With r2SCAN+rVV10//rev-vdW-DF2, we obtain for H atom transfer from adsorbed CH2N to the Si-terminated (112) surface of tetragonal WSi2, leaving HCN* (remark: not checked against measurements; the surface itself rearranges) a ΔrE for separately adsorbed species of 0.14 eV.
With optB88-vdW//rev-vdW-DF2, we obtain for the splitting of COOH* into CO* and OH* on the Mo5Si3(110) surface with silicon as the outermost layer (remark: not checked against measurements) a ΔrE for separately adsorbed species of -1.07 eV.